monoclinic ZrO<sub>2</sub>, complex of a H interstitial defect and a H interstitial defect (H<sub>i</sub>–H<sub>i</sub>), charge -1, spin 1/2, about C1 symmetry, nucleus: Zr with 7 O at 2.06 to 2.28 Å, 3.32 Å from the atom with the most spin by PBEsol on HSE06 geometries (remark: hardly checked against measurements for such a metal; this charge is never the stable one; the orbital term is left out, and may be large; the isotropic part lacks core polarization) → ⁹¹Zr anisotropic hyperfine coupling constant b (A∥ = a + 2b) -1.59 MHz
ordered Hf<sub>0.5</sub>Zr<sub>0.5</sub>O<sub>2</sub> (#7), O vacancy (V<sub>O</sub>), polar orthorhombic phase, Hf and Zr in alternate (001) planes, charge -1, spin 1/2, on the O site with 2 Hf and 2 Zr at a mean 2.19 Å, about C1 symmetry, nucleus: Zr with 6 O at 2.10 to 2.26 Å, 3.33 Å from the atom with the most spin by DD-PBE0 on HSE06 geometries (remark: hardly checked against measurements for such a metal; the orbital term is left out, and may be large; the isotropic part lacks core polarization) → ⁹¹Zr anisotropic hyperfine coupling constant b (A∥ = a + 2b) -6.71 MHz
ZrSiO<sub>4</sub> (#141), Si vacancy (V<sub>Si</sub>), charge -3, spin 1/2, about Cs symmetry, nucleus: Zr with 8 O at 2.06 to 2.27 Å, 2.06 Å from the atom with the most spin by DD-PBE0 on HSE06 geometries (remark: this charge is never the stable one; the isotropic part lacks core polarization) → ⁹¹Zr anisotropic hyperfine coupling constant b (A∥ = a + 2b) -2.88 MHz